Crystal	Symmetry	Case	Functional	Remark	Result
wurtzite GaN	-	magnesium at an interstitial site, +2 charge state, 1 × 10²⁰ defects per cm³, excluding scattering by free carriers, isotropic average	HSE06 (partly with r2SCAN force constants) + T-matrix and Boltzmann transport	the same calculation in r2SCAN missed its lab check on dopants that give free carriers; the defect's scattering is probably a little low	phonon thermal conductivity kph at room temperature for a Casimir length of 20 nm 14.3 W m-1 K-1; phonon thermal conductivity kph at room temperature for a Casimir length of 100 nm 28.8 W m-1 K-1; phonon thermal conductivity kph at room temperature for a Casimir length of 1000 nm 60.4 W m-1 K-1
the reaction Cu(hfac)(vtms)* → Cu(vtms)* + hfac* on Al-terminated θ-CuAl2(001) precovered with 21.9 Cu per nm²	-	1.83 nm² cell, hfac: hexafluoroacetylacetonate, vtms: vinyltrimethylsilane, SiC5H12	harmonic transition-state theory on optB88-vdW//rev-vdW-DF2	the same calculation in rev-vdW-DF2 missed its lab check on clean surfaces' barriers; the saddle has no imaginary mode on a rigid slab; the surface itself rearranges; counts from the reactant's rearranged layer; the layer is metastable; may be too fast, as any rise to the separated fragments isn't counted	log10 of the reactive sticking coefficient at 300 °C 0.0
adsorbed cyclo[C(C(C)(CH3))CHCHC(CH3)CHCH] on the Ru(0001) surface	-	-	rev-vdW-DF2	this method missed its lab check	formation energy relative to CH4(g) and H2(g) 6.76 eV
Zr	#194	(0001) intrinsic stacking fault of type I2 with an H interstitial	r2SCAN	not checked against measurements	segregation energy for the most stable site in the planar fault, with negative values meaning binding -0.211 eV
InGaZnO4 (amorphous, quench rate = 3 K/ps)	-	O atom (neighbours Ga at 1.92 Å (which has 5 O), Zn at 1.97 Å (3 O), In at 2.30 Å (5 O), In at 2.37 Å (6 O); 3.67 Å from the defect) at an O vacancy (charge +2; the missing O was bonded to 1 In, 1 Ga and 1 Zn; nearest metals Zn at 2.3 Å, Zn at 2.8 Å, Ga at 3.0 Å, Ga at 3.0 Å and In at 3.2 Å)	r2SCAN ΔSCF	not checked against measurements; a learned potential made the glass; without the cell's charged background, about 0.2 eV higher per unit of positive charge	O 1s BE shift vs. mean O BE of the defect-free film 0.53 eV
diamond cubic Si	-	calcium at an interstitial site, charge +1, spin 1/2, about C3v symmetry, nucleus: Si with 4 Si at 2.34 to 2.50 Å and 1 Ca at 2.83 Å, 2.83 Å from the atom with the most spin, mean of 3 alike	HSE06	probably depends on the cell's size	integrated spin magnetization in the atom's Voronoi volume 0.044 electrons; net p-electron spin within the atom's projector augmented-wave sphere 0.012 electrons; integrated d spin density inside the atomic PAW sphere 0.001 electrons
YAG (Al5O12Y3)	#230	molybdenum-on-yttrium substitution, each chemical potential set to the energy per atom of the pure element	r2SCAN with HSE06 band edges	not checked against measurements	midgap formation energy 6.36 eV; energetically most favorable charge state, Fermi level halfway between VBM and CBM 1 e
aqueous Si–N bond cleavage by HF and H3O⁺ at a SiF-NH corner site of the Si4(NH)6 cage model of silicon nitride (other corners H-terminated)	-	associative mechanism, 3 additional explicit waters, preformed etchant complex at 1 mol/L	ωB97M-V/SMD//B3LYP-D4	this method missed its lab check; the change with temperature is unreliable; ωB97M-V's Si-N barriers are far below those from measured etch rates	Δ‡G at 80 °C (greatest increase from the reactants or any preceding local minimum) 12.6 kJ/mol; lg(k/s⁻¹) per bond from Eyring theory at 80 °C and c(preassociated etchant) = 1 mol/L 11.0
gaseous AlBr3(NHMe2)⁻	-	doublet, anion of: tribromo(dimethylamine)aluminium	ωB97X-D3(BJ)	-	Hirshfeld charge q(Al) 0.12 e; algebraically smallest Hirshfeld charge of an individual bromine atom -0.44 e; Hirshfeld charge of the most positive bromine atom -0.35 e; Hirshfeld charge on the dimethylamine ligand 0.07 e; Hirshfeld spin population on the Al atom 0.62; lowest integrated spin density on a single Br atom (Hirshfeld partitioning) 0.06
W at the Σ13 (431)[-111] symmetric tilt grain boundary in bcc Mo	-	most stable site, one solute atom per 1.01 nm²	r2SCAN	-	nearest Mo neighbor distance of the W solute 2.67 Å; net Bader charge of the W solute -0.17 e; Voronoi polyhedral volume of the W solute atom 15.9 Å^3
fluorite CeO2	-	chromium at an interstitial site	DD-RSH-CAM	a lower state may be missing; this method missed its lab check on levels	zero-phonon line for electron capture in charge state +4 3.83 eV; Franck–Condon relaxation energy on electron trapping by the +4 charge state 1.30 eV; mean energy of the phonons coupled to electron capture by a center of charge +4 70 meV; Huang–Rhys factor S (lower bound, electron capture, q = +4) 18.5; classical NMP barrier (e⁻ capture, initial charge state +4) 1.23 eV; emission peak energy for radiative electron capture in charge state +4 2.53 eV
gas-phase dissociative ionization e⁻ + SiMe(NH2)2 → SiMe(NH2)⁺ + NH2 + 2 e⁻	-	-	PBE0-D3(BJ)//ωB97X-D3(BJ)	not checked against measurements	0 K thermochemical threshold energy 10.63 eV